{"compound": "NbSe₄W", "space_group": "Cmmm, no. 65", "method": "MACE-MPA-0 (machine-learned potential)", "formation enthalpy [eV/atom]": -0.4}